{"compound": "KMgP", "space_group": "P4/nmm", "system": "conduction-band electrons", "method": "HSE06 + spin-orbit coupling", "maximum PF/τ at room temperature [×10¹⁰ W/(m K² s)]": 2.1, "maximum PF/τ at 600 K [×10¹⁰ W/(m K² s)]": 13, "maximum PF/τ at 900 K [×10¹⁰ W/(m K² s)]": 35}
{"compound": "MgMn3CrO8", "space_group": "Cm", "method": "r2SCAN+U and HSE06", "frequency of the strongest IR mode [cm⁻¹]": 459, "band strength A of the most intense IR absorption [km/mol]": 2054, "total integrated IR intensity [km/mol]": 10095, "highest polar longitudinal optical phonon frequency [cm⁻¹]": 717}
{"compound": "Ag2HgGeTe2S2", "space_group": "Fmm2", "system": "electrons", "method": "HSE06 + spin-orbit coupling", "absolute Seebeck coefficient S(T = 600 K) at doping level N = 1e+18 cm⁻³ [uV/K]": -304, "absolute Seebeck coefficient S(T = 600 K) at doping level N = 1e+19 cm⁻³ [uV/K]": -158, "absolute Seebeck coefficient S(T = 600 K) at doping level N = 1e+20 cm⁻³ [uV/K]": -84}
{"compound": "Te2SO7", "space_group": "Pmn21", "method": "hybrid DFT (HSE06)", "optical permittivity ε_opt": 3.89, "refr. index": 1.97, "birefringence": 0.077, "R (below Eg)": 0.107, "electronic polarisability [Å³ per formula unit]": 16.0}
{"compound": "Ca11(CN2)2N6", "space_group": "P42/mnm", "method": "DFT (r2SCAN)", "ω_max [cm⁻¹]": 2090, "arithmetic mean of the phonon frequencies [cm⁻¹]": 361, "Debye temperature from the first moment of the phonon density of states [K]": 692, "maximum phonon gap [cm⁻¹]": 733, "vibrational energy at 0 K [meV/atom]": 67.1, "specific heat at constant volume at 298 K [J/(g K)]": 0.755}
{"compound": "V5RuSi2", "space_group": "P-4m2", "method": "DFT (r2SCAN)", "unscreened plasma energy ħω_pl [eV]": 3.0, "RMS Fermi speed [×10⁶ m/s]": 0.30, "DOS at EF summed over both spin channels [per eV per atom]": 0.48, "electron–phonon mass-enhancement parameter λ": 0.41, "λtr": 0.43, "phonon energy at which the cumulative transport electron-phonon coupling reaches half its total [meV]": 31}
{"compound": "Ag2SiTe2Se", "space_group": "Cmc21", "method": "r2SCAN and r2SCAN+rVV10", "max. EO coefficient rij [pm/V]": 6.93, "(n³r)_max [pm/V]": 220, "maximum n³r/ε with ε along the applied field [pm/V]": 17.9}
{"compound": "ScWMoO6", "space_group": "P-31c", "method": "r2SCAN+U", "average on-site force constant of Sc [N/m]": 257, "average on-site force constant of W [N/m]": 610, "average on-site force constant of Mo [N/m]": 294, "average on-site force constant of O [N/m]": 228}
{"compound": "La3CrWO6S3", "space_group": "P63/m", "system": "at 300 K", "method": "DFT (r2SCAN)", "κL along a in a single 100 nm grain [W/mK]": 1.8, "κL along b in a single 100 nm grain [W/mK]": 1.8, "c-axis κph within one 100 nm crystallite [W/mK]": 4.1}
{"compound": "barium tetragermanate", "space_group": "P321", "method": "DFT (r2SCAN)", "max. EO coefficient rij [pm/V]": 0.56, "(n³r)_max [pm/V]": 3.26, "maximum n³r/ε with ε along the applied field [pm/V]": 0.33}
{"compound": "Ba6Ga5O", "space_group": "R-3c", "method": "DFT (r2SCAN)", "root-mean-square displacement of Ba along one axis at 298 K [Å]": 0.122, "root-mean-square displacement of Ga along one axis at 298 K [Å]": 0.121, "root-mean-square displacement of O along one axis at 298 K [Å]": 0.126}
{"compound": "Sr2CrPaS6", "space_group": "P21/c", "system": "T = 300 K", "method": "DFT (r2SCAN)", "median heat-carrier MFP [nm]": 49, "median speed of heat-carrying phonons [km/s]": 2.4, "median τ of heat-carrying phonons [ps]": 17}
{"compound": "La2CuAlS5", "space_group": "Cmc21", "method": "DFT (r2SCAN)", "rms vibrational amplitude of Al in the a direction at 298 K [Å]": 0.080, "Al rms displacement from equilibrium along b, ⟨u_b²⟩^(1/2), at 298 K [Å]": 0.097, "root mean square atomic displacement (Al, ∥ c, 298 K) [Å]": 0.088, "rms vibrational amplitude of S in the a direction at 298 K [Å]": 0.086, "S rms displacement from equilibrium along b, ⟨u_b²⟩^(1/2), at 298 K [Å]": 0.093, "root mean square atomic displacement (S, ∥ c, 298 K) [Å]": 0.091}
{"compound": "MgGa2Te4", "space_group": "I-4", "method": "r2SCAN + spin-orbit coupling", "Sa (undoped, 900 K) [uV/K]": -172, "thermopower S (undoped, c direction, 900 K) [uV/K]": -80}
{"compound": "Na2SiO2(OH)2·4H2O", "space_group": "P-1", "system": "electrons", "method": "HSE06 + spin-orbit coupling", "maximum PF/τ at room temperature [×10¹⁰ W/(m K² s)]": 3.0, "maximum PF/τ at 600 K [×10¹⁰ W/(m K² s)]": 8.3, "maximum PF/τ at 900 K [×10¹⁰ W/(m K² s)]": 15}
{"compound": "Zr2InN", "space_group": "P63/mmc", "method": "DFT (r2SCAN)", "root mean square atomic displacement (Zr, ∥ c, 298 K) [Å]": 0.057, "root mean square atomic displacement (Zr, ⊥ c, 298 K) [Å]": 0.059, "root mean square atomic displacement (In, ∥ c, 298 K) [Å]": 0.063, "root mean square atomic displacement (In, ⊥ c, 298 K) [Å]": 0.096, "root mean square atomic displacement (N, ∥ c, 298 K) [Å]": 0.072, "root mean square atomic displacement (N, ⊥ c, 298 K) [Å]": 0.065}